## Ni3PtPd8Tl4 (I4/mmm)
r²SCAN results
volume: 16.0 Å³/atom

## Fe6PdNi5 (Cmmm)
EAM (force field) results
volume: 11.7 Å³/atom

## Mg3RhAg2 (P4/mmm)
GGA-PBEsol results
volume: 16.6 Å³/atom

## UPtGa (P-62m)
HSE results
volume: 19.8 Å³/atom

## Pb4CdS2Te3 (Cm)
GGA-PBEsol results
volume: 29.3 Å³/atom

## BaSrNi2O6 (P-6m2)
PBEsol+U results
volume: 12.0 Å³/atom

## BaCdSe2O8 (P-1)
MACE-MPA-0 (machine-learned potential) results
volume: 15.5 Å³/atom

## Bi2Sb4SeTe8 (Cm)
HSE06+D3 results
volume: 32.5 Å³/atom

## NbCrMo (Imma)
PET-OMat-S (machine-learned potential) results
volume: 15.7 Å³/atom

## MgAsTe2Br (C2/m)
r²SCAN results
volume: 30.6 Å³/atom

## ilmenite-type ZnGeO3 (R-3)
GGA-PBEsol results
volume: 9.9 Å³/atom

## SrPbTa2O7 (C2)
r²SCAN results
volume: 18.1 Å³/atom